* Mg2Cd3Se2Te3 (Imm2), (010) surface, 8.9 Å film: LDA ionization potential 5.70 eV
* triclinic Hg7ZnSe2Te4S2 (P1): Stillinger-Weber (force field) volume 29.1 Å³/atom
* monoclinic Ag3SiF7 (Cm), substitutional Pb on the Ag site (Pb(Ag)) (3-fold site), 1-in-9 replacement: r²SCAN computed widest gap near the Fermi level 1.641 eV, computed gap between filled and empty levels 0.000 eV
* MnIr5 (Cmmm), (010) surface, 5.7 Å film: SevenNet-l3i5 (machine-learned potential) surface energy 2.55 J/m2
* hexagonal AuSrAs (P-6m2): vdW-DF3-opt2 density of states within about 0.4 eV of the Fermi level 0.175 states/eV per atom
* trigonal Al3InB2P6 (P3m1), substitutional Pb on the Al site (Pb(Al)) (site 1 of 3), 1-in-9 replacement: r²SCAN substitution energy 3.02 eV
* TiPt12Sn3 (P4/mmm), Zn substituting for Sn (site 1 of 2), 1 in 6: r²SCAN substitution energy -0.25 eV
* monoclinic Cu4Ni3 (C2/m), (001) facet, t_film = 5.2 Å: r²SCAN surface energy 2.10 J/m2
* monoclinic Sr6SeTe5 (C2/m), (010) facet, t_film = 13.9 Å: EV93 ionization potential 4.00 eV
* BiSb7S12 (Pm): HSE06+D3 energy of mixing from Sb2S3 and Bi2S3 in the Pnma structure 2.440 meV/atom
* tetragonal MnNb5 (P4/mmm), neutral Mn-site vacancy (V(Mn)), 24-atom simulation cell: r²SCAN density of states within about 0.4 eV of the Fermi level 1.047 states/eV per atom
* orthorhombic HgCd4S3Se2 (Imm2), (010) facet, t_film = 10.5 Å: HSE electron affinity 4.33 eV
* MnNiP (P4/nmm): MS-B86bl magnetic moment 1.19 μB/atom
* hexagonal Al2PdPtZr2 (P-6m2), neutral Al on the Zr site (Al(Zr)), 36-atom supercell, referenced to the pure elements: MS1 (remark: doubtful: it includes the strain energy of another functional's geometry) formation energy 0.70 eV
* Co5CuAl6 (Cmmm): vdW-DF2 density of states within about 0.4 eV of the Fermi level 0.521 states/eV per atom, spin polarisation near the Fermi level 10.73 %, largest spin moment on one atom 0.324 μB
* cubic NiHfGe (F-43m), (110) facet, t_film = 10.2 Å: HSE03 computed band gap 0.00 eV